(110) B2 IrAl surface (Pm-3m, no. 221), 10.6 Å thick
functional: PBEsol
surface energy σ: 2.08 J m-2

(11-20) trigonal HgMg3S3Se surface (P3m1, no. 156), 6.2 Å thick
functional: PBE
surface energy σ: 0.43 J m-2

(11-20) rhombohedral digallium tritelluride surface (R-3m, no. 166), 6.1 Å thick
functional: RPBE
remark: doubtful: it includes the strain energy of another functional's geometry
surface energy σ: 0.22 J m-2

titania(B), (100)-oriented surface, 5.9 Å thick
functional: PBEsol
remark: doubtful: it includes the strain energy of another functional's geometry
surface energy σ: 0.49 J m-2
measured: TiO2 (rutile, P42/mnm): mean surface energy 2.2 J/m² (surface enthalpy)

(010) monoclinic magnesium metavanadate surface (C2/m, no. 12), 5.2 Å thick
functional: SevenNet-0 (machine-learned potential)
surface energy σ: 0.35 J m-2

(110) tetragonal TiHfCN surface (P4/mmm, no. 123), 8.9 Å thick
functional: PBE
surface energy σ: 1.43 J m-2

Li3PS2Se2 (P-421m), (100) surface, 15.4 Å film
functional: PBE
surface energy σ: 0.21 J m-2

ZrTi2N3 (Immm), (001) surface, 13.9 Å film
functional: LDA
remark: doubtful: it includes the strain energy of another functional's geometry
surface energy σ: 3.15 J m-2

B2 MgY (Pm-3m), (110) surface, 10.8 Å film
functional: PBE
surface energy σ: 0.96 J m-2

In5NP2As2 (R3m), (11-20) surface, 6.2 Å film
functional: PBE
surface energy σ: 0.47 J m-2

TaWN2 (Imm2), (100) surface, 8.8 Å film
functional: PET-MAD-S 1.6 (machine-learned potential)
surface energy σ: 2.42 J m-2

(11-20) hexagonal TaInS2 surface (P-6m2, no. 187), 8.2 Å thick
functional: PBEsol
surface energy σ: 1.33 J m-2

(11-20) hexagonal SrIn2As2 surface (P6_3/mmc, no. 194), 8.6 Å thick
functional: PET-OMAD-S (machine-learned potential)
surface energy σ: 0.68 J m-2

(111) palladium surface, 13.7 Å thick
functional: PET-OMAD-S (machine-learned potential)
surface energy σ: 1.55 J m-2
measured: Pd (fcc, Fm-3m): mean surface energy 2.1 J/m²

Al5P4As (I-4), (100) surface, 4.4 Å film
functional: LDA
remark: doubtful: it includes the strain energy of another functional's geometry
surface energy σ: 1.33 J m-2

covellite CuS (P63/mmc), (0001) surface, 13.5 Å film
functional: PBEsol
surface energy σ: 0.72 J m-2

Ag5Cl3Br2 (Immm), (100) surface, 5.9 Å film
functional: PBEsol
surface energy σ: 0.41 J m-2

(110) cubic indium(III) nitride surface, 3.6 Å thick
functional: PBE
surface energy σ: 1.04 J m-2

(100) orthorhombic TiPdSi2 surface (Pmn2_1, no. 31), 3.9 Å thick
functional: PET-MAD-S 1.6 (machine-learned potential)
surface energy σ: 1.39 J m-2

(100) orthorhombic AuCu surface (Pmmn, no. 59), 7.0 Å thick
functional: PBE
remark: doubtful: it includes the strain energy of another functional's geometry
surface energy σ: 1.14 J m-2

(110) chalcopyrite-type zinc tin phosphide surface, 8.0 Å thick
functional: PBE
surface energy σ: 0.72 J m-2

AuYS2 (P3m1), (11-20) surface, 6.6 Å film
functional: revPBE
remark: doubtful: it includes the strain energy of another functional's geometry
surface energy σ: 0.28 J m-2

Zn5Se4Te (R3m), (11-20) surface, 4.0 Å film
functional: PET-OMat-S (machine-learned potential)
surface energy σ: 0.20 J m-2

(001) tetragonal NaTmO2 surface (I4_1/amd, no. 141), 10.3 Å thick
functional: PBE
surface energy σ: 0.59 J m-2